SiI₄ adsorbed on the α-cristobalite SiO₂ (101) surface (4.9 single silanols nm⁻²), non-dissociative adsorption, θ = 0.61 nm⁻²
functional: rev-vdW-DF2//r²SCAN+rVV10
remark: the same calculation in r2SCAN+rVV10 missed its lab check
adsorption energy (negative if bound): -0.54 eV

AlHMe2 adsorbed on Si(100)-(2×1), with one Cl on each dimer atom, non-dissociative adsorption, θ = 0.85 nm⁻²
functional: HSE06-D3//r²SCAN+rVV10
remark: not checked against measurements; counts from the monomer, though the vapour can be largely dimers; at best metastable, as a reacted form is lower in r2SCAN+rVV10
adsorption energy (negative if bound): -0.49 eV

tBuNH2 adsorbed on amorphous Al2O3 with 7.2 OH per nm², non-dissociative adsorption, θ = 0.90 nm⁻²
functional: ωB97M-V//r²SCAN+rVV10
remark: not checked against measurements; one small patch, and a learned potential made the glass; the surface is metastable, as it has a lower form
adsorption energy (negative if bound): -1.52 eV